{"compound": "GeSi3", "space_group": "P-4m2", "system": "Cr on Ge's site, an ordered alloy", "method": "r2SCAN", "number of unpaired electrons (q = 0)": 2, "number of unpaired electrons (q = -1)": 3, "local magnetic moment on the Cr atom in charge state 0, within its PAW sphere [μ_B]": 2.60, "local magnetic moment on the Cr atom in charge state -1, within its PAW sphere [μ_B]": 2.82}